Simulation summary

rev-vdW-DF2 run on BC adsorbed on Si-terminated NiSi2(111) finished: closest B(ads)–Si(surf) contact = 1.94 angstrom, closest B(ads)–Ni(surf) contact = 2.18 angstrom, closest C(ads)–Si(surf) contact = 1.98 angstrom, closest C(ads)–Ni(surf) contact = 2.14 angstrom, adsorbate B–C bond length = 1.44 angstrom